Simulation summary

r²SCAN+rVV10 run on YCoGe (P4/nmm), neutral Ge vacancy, 24-atom cell finished: density of states within about 0.4 eV of the Fermi level = 0.686 states/eV per atom
r²SCAN+SOC run on Ba8AuAg3 (R-3m, #166) finished: density of states within about 0.4 eV of the Fermi level = 1.032 states/eV per atom
LDA run on Ni2Si3 (P63/mmc, #194) finished: density of states within about 0.4 eV of the Fermi level = 0.283 states/eV per atom
r2SCAN run on C11b Ti2Pd, Mo atom occupying a Pd lattice site, on 1 of 9 sublattice sites finished: density of states within about 0.4 eV of the Fermi level = 0.737 states/eV per atom